Computed values

crystal & symmetry & case & theory & remark & result \\
\hline
H⁺ dissociation from aqueous [GeCl4(OH)(H2O)]⁻ to form [GeCl4(OH)2]²⁻ & - & - & DLPNO-CCSD(T)/CBS//B3LYP-D4 plus ωB97M-V/SMD solvation with no outer waters and a literature proton hydration energy & the same calculation in ωB97M-V/SMD missed its lab check; the method's mean absolute error on like measurements is 4.4 log units & pKa at 25 °C 5.3 \\
pair of neutral Sn and W atoms in vacuum & - & lowest potential curve found, separated-atom asymptote set to zero & scalar-relativistic PBE0 & not checked against measurements; lacks spin-orbit coupling, which matters here & interaction energy (1.8 Å apart) 8.334 eV; interaction energy (2 Å apart) 2.095 eV; interaction energy (2.2 Å apart) -0.523 eV; interaction energy (2.4 Å apart) -1.776 eV \\
[RuF(H2O)5]+ (solvent: water) & - & octahedral, S = 0 & ωB97M-V/SMD//B3LYP-D4 with no outer waters & - & Wiberg bond order from Ru to F 0.36; lowest Wiberg bond order from Ru to water 0.26; highest Wiberg bond order from Ru to water 0.29 \\
single Ru atom on freestanding 1H-WSe2 monolayer with one Se vacancy in the top Se layer & - & at the top of the penetration barrier & r2SCAN+rVV10 & - & height above the sheet's mid-plane -0.79 Å; Bader charge of Ru -0.14 e; Hirshfeld moment of Ru 0.00 μB; net spin moment 0 μB; shortest Ru-W distance 2.25 Å; shortest Ru-Se distance 2.38 Å \\
surface reaction Si2H6_ads → SiH3SiH2_ads + H_ads on Mo(110) with 8.9 × 10¹⁴ cm⁻² of preadsorbed Cl & - & 1.12 nm² of surface per periodic cell & harmonic transition-state theory on rev-vdW-DF2 & this method missed its lab check on clean surfaces' barriers; the layer rearranges into a higher form than its reference, and a lower one may exist; the barrier may be far too high, as the top wasn't joined to the reactant; getting through the layer probably has a higher barrier; no saddle, as the path falls straight to the products & log10 of the reaction probability per collision from the gas (300 °C, if the layer doesn't block it) -7.4 \\
breakup of free W(CO)5(PH3)⁺ into the CO⁺ fragment ion and its neutral partner W(CO)4(PH3) & - & - & ωB97M-V//ωB97X-D3(BJ) & not checked against measurements; far from the other functionals & dissociation energy at 0 K 8.59 eV \\
electron-impact ion-pair formation from gas-phase Pt(CO)4 producing Pt(CO)3⁻ and CO⁺ & - & - & ωB97M-V//ωB97X-D3(BJ) & not checked against measurements & thermochemical threshold energy at 0 K 13.68 eV \\
Rh & Fm-3m & Al migration by the vacancy mechanism, path: the lowest for long-range travel, on Rh's site, paired with a vacancy of Rh & GGA-PBEsol & a rival form or path lies close; this method missed its lab check & migration volume (positive if pressure raises the barrier) 1.9 Å³; slope of the migration barrier with tensile biaxial strain in the (111) plane (minimum over orientations) -75 meV/%; slope of the migration barrier with tensile biaxial strain in the (111) plane (maximum over orientations) -28 meV/%; slope of the migration barrier with tensile strain under uniaxial stress along [100] (minimum over orientations) -109 meV/%; slope of the migration barrier with tensile strain under uniaxial stress along [100] (maximum over orientations) 34 meV/% \\
TiSi2 & Cmcm & vacancy-mediated Si self-diffusion jump, diffusion step of 3.15 Å between Si sites, from 4c (closest atom Si, 2.38 Å away) to 4c (closest atom Si, 2.51 Å away), displacement 0, -0.19, 0.5 in lattice coordinates & LAK + a wind-force scattering model & the same calculation in r2SCAN missed its lab check; the scattering model may not suit this case; the calculated sign isn't robust; its sign is often wrong in transition metals & electron-wind coefficient K, the wind's effective charge times the resistivity (negative if pushed along the electron flow) (current along the jump) -17 μΩ cm \\
an adlayer of CHC on Si-terminated IrSi(011) (axes b < a < c) & - & 1.57 nm² cell & RPBE//rev-vdW-DF2 & not checked against measurements; the surface itself rearranges; a forced packing, past saturation & mean formation energy per adsorbate (12.7 per nm², against CH4(g) and H2(g)) 4.90 eV \\
the reaction CCC(CH3)CO* + O* → CCC(CH2)CO* + OH* on Ru(10-15) & - & - & harmonic transition-state theory on rev-vdW-DF2 & this method missed its lab check on barriers & log10 of the forward rate constant in s⁻¹ (200 °C, per site at unit coverages) -1.2; log10 of the forward rate constant in s⁻¹ (300 °C, per site at unit coverages) 1.1; log10 of the forward rate constant in s⁻¹ (400 °C, per site at unit coverages) 2.7; log10 of the backward rate constant in s⁻¹ (300 °C, per site at unit coverages) 4.5 \\
gas-phase formation of SiCl3I and HCl from SiCl4 and HI by protonolysis & - & - & ωB97M-V//ωB97X-D3(BJ) & this method missed its lab check on activation energies & activation enthalpy at 298 K (from separated reactants, singlet path) 183.9 kJ/mol \\